At the r²SCAN level, BaZrO3 (Pm-3m) (cubic perovskite structure, stretched along [111] with the remaining stresses relaxed to zero) (remark: past the first instability in r2SCAN) shows a length of the most stretched Ba–O bond at 37.5% tensile strain of 3.706 Å, a length of the most stretched Ba–O bond at 40% tensile strain of 3.759 Å, a length of the most stretched Ba–O bond at 42.5% tensile strain of 3.813 Å, a length of the most stretched Ba–O bond at 45% tensile strain of 3.867 Å, a length of the most stretched Ba–O bond at 47.5% tensile strain of 3.922 Å and a length of the most stretched Ba–O bond at 50% tensile strain of 3.977 Å.